Calculations on Cu2GeNi3 [Cmmm] with r2SCAN meta-GGA yield a plasma frequency ωp of 4.94 eV, a r.m.s. Fermi speed of 5.54 ×10⁵ m/s, a ρλ of 11.7 ×10⁻¹⁶ Ω m², an ωp,min of 3.71 eV, a maximum plasma energy ħω_p of 6.36 eV and an electrical resistivity times electron mean free path (ρ·λ) for transport along the best axis of 7.28 ×10⁻¹⁶ Ω m².
With r2SCAN meta-GGA, we obtain for SrZrZn4 [P6/mmm] a DOS(EF) of 0.38 per eV per atom.